DFT results

r2SCAN+rVV10 predicts that a shorted capacitor of polar (Pca21) ZrO2 (001) between RuAl(110) electrodes (8 cation planes thick, CsCl-type RuAl strained to fit the film, abrupt single-domain model, polarization counted from cubic fluorite, at the interface that the polarization points away from) (remark: not checked against measurements) has an areal density of O(film)–Al(electrode) contacts of 7.5 per nm², a minimum distance between O in the film and Al in the electrode of 1.83 Å, an average O–Al contact length (O in the film, Al in the electrode) of 1.86 Å, an areal density of O(film)–Ru(electrode) contacts of 11.3 per nm², a minimum distance between O in the film and Ru in the electrode of 2.15 Å and an average O–Ru contact length (O in the film, Ru in the electrode) of 2.22 Å.
B3LYP-D4/C-PCM predicts that Ge-O bond breaking by HF2⁻(aq) in GeO2 modeled as a Ge(OH)2F-OGe(OH)3 cluster (3 additional explicit water molecules, 1 M etchant, associative mechanism) (remark: this method missed its lab check) has a G(top) − G(bottom) at 25 °C for the two points that set the ωB97M-V barrier of 38.2 kJ mol⁻¹.
ωB97M-V//ωB97X-D3(BJ) gives the breakup of the free negative ion GeH2I2⁻ into GeH2I⁻ and I fragments (remark: not checked against measurements) a 0 K dissociation energy of 1.65 eV.
HSE06//r2SCAN+rVV10 predicts that initially bare AlN(10-10), after adsorbing 2.2 Cl per nm² (0.93 nm² cell) has an energy of the highest occupied electronic state in the slab's upper half, with the vacuum level at zero of -6.64 eV and a LUMO energy of the top half of the slab with respect to the vacuum level of -2.82 eV.
r2SCAN meta-GGA predicts that SiGe (F-43m) with Sb on 0.926% of the Ge sites (2.2×10²⁰ cm⁻³) (ordered alloy, periodic array of neutral dopants, at the undoped r2SCAN lattice, no spin-orbit coupling) (remark: not checked against measurements) has a ratio of free-electron concentration to dopant concentration of 1.
rev-vdW-DF2 predicts that Ni(111) with an adlayer of Al atoms (lateral cell area: 0.85 nm²) (remark: not checked against measurements; at best metastable in rev-vdW-DF2; lies above a mixture of thinner and denser layers in rev-vdW-DF2) has an average formation energy per adsorbate at a coverage of 16.5 nm⁻², relative to bulk Al of -0.57 eV.
ωB97M-V//ωB97X-D3(BJ) gives gaseous ZnMeBr (name: bromo(methyl)zinc) a Br 4p character of the orbital vacated on vertical ionization of 98 % and a r_rms (ionized orbital, vertical ionization) of 1.3 Å.
ωB97M-V//ωB97X-D3(BJ) predicts that the gas-phase dissociation IrF2Cl2⁻ → IrF2Cl⁻ + Cl (remark: not checked against measurements; a ground state's spin is unsure) has a 0 K dissociation energy of 3.86 eV.
r2SCAN meta-GGA gives an O atom (bonded to 2 Ga and 1 Zn; 3.28 Å from the defect) at interstitial H (charge -1; as a hydroxyl; nearest metals Ga at 2.4 Å, In at 2.4 Å, Ga at 2.6 Å, Ga at 2.7 Å and Ga at 3.3 Å) in amorphous In-Ga-Zn oxide (In:Ga:Zn = 1:4:1) (remark: such values missed their lab check; a learned potential made the glass; metals trap two of the electrons, and in HSE06 such forms are almost never as stable as charge +1; includes a lasting rearrangement of the glass; the sign means little, as η is near 1) a ¹⁷O quadrupole coupling C_Q (eQV_zz/h) of 3.38 MHz and an electric field gradient asymmetry parameter of 1.
RPBE ΔSCF on r2SCAN+rVV10 geometries gives a C atom (in C4H13AlN; bonded to 3 H and N; one of 2 alike) of reacted AlH3(NEtMe2) (split into C4H13AlN (on Cu) and H (on Cu)) on bare Cu(111) (coverage 1.14 per nm²) (remark: its lab check passed, but had no case like this; other products may be lower; the hole is probably overscreened in this small cell) a C 1s binding energy (referenced to the Fermi level, calibrated to one measured line) of 286.64 eV.
B3LYP-D4/C-PCM predicts that Si-Si bond oxidation in an aqueous medium with HO2⁻ as the oxidant (silicon represented by a SiH(SiH3)F-SiH3 cluster) (with 3 extra water molecules treated explicitly, 1 mol L⁻¹ etchant, oxidation via a multistep mechanism) (remark: this method missed its lab check; rough, as its top isn't a saddle) has a G(top) − G(bottom) at 25 °C for the two points that set the ωB97M-V barrier of 26.5 kJ mol⁻¹.
r2SCAN ΔSCF predicts that a Ga atom (neighbours O at 1.86, 1.90 and 1.91 Å; H at 1.67 and 2.05 Å; nearest metal Zn at 3.17 Å; 1.67 Å from the defect) at an O vacancy holding two H (charge 0; as two H on metals; the missing O was bonded to 1 In, 1 Ga and 2 Zn; nearest metals Ga at 1.8 Å, Zn at 2.0 Å, In at 2.2 Å, Zn at 2.3 Å and In at 3.6 Å) in a-InGaZnO4 obtained at a quenching rate of 270 K ps⁻¹ (remark: not checked against measurements; a learned potential made the glass) has a gallium 2p core-level binding energy minus its mean value in the film without defects of 0.33 eV.